3C-carborundum (space group F-43m), Y on the Si site, charge +1, 2 unpaired electrons, no free-carrier scattering, 1e20 defects/cm³, 300 K, relaxation-time approximation
functional: r²SCAN + T-matrix and Boltzmann transport
remark: this method missed its lab check on dopants that give free carriers; the defect's scattering is probably a little low; leaves out scattering by the defect's spin or reorientation; may not be converged in the phonon mesh
phonon frequency (below which 50% of the heat is carried): 2.7 THz
phonon mean free path (below which 50% of the heat is carried): 210 nm